Calculations on CdTi4P4S (space group I4/mmm) (at 16 GPa) with GGA-PBEsol yield a relative volume variation of -12.81 %.
Calculations on Al$_3$B$_3$N$_4$As$_2$ (space group P3m1) (at 4.5 GPa) with r2SCAN+D3(BJ) yield a relative volume variation of -8.695 %.
Calculations on Y$_2$ScAlO$_6$ (space group P$\bar{6}$m2) (at 1.5 GPa) with GGA-PBEsol yield a relative volume variation of -0.854 %.
Calculations on HfZr$_2$SiO$_8$ (space group I$\bar{4}$) (at 20 GPa) with GGA-PBE yield a relative volume variation of -7.699 %.
With GGA-PBE, we obtain for Al$_4$C$_2$Ge (space group R3m) (at 6 GPa) a relative volume variation of -5.484 %.
Calculations on berndtite (tin disulfide) (space group P$\bar{3}$m1) (at 1.5 GPa) with PBE+D3(BJ) yield a relative volume variation of -4.324 %.
With GGA-PBEsol, we obtain for L10 PtFe (space group P4/mmm) (at 6 GPa) a relative volume variation of -2.518 %.
Calculations on hafnium monosilicide (HfSi) (space group P6$_3$/mmc) (at 1.5 GPa) with GGA-PBE yield a relative volume variation of -1.331 %.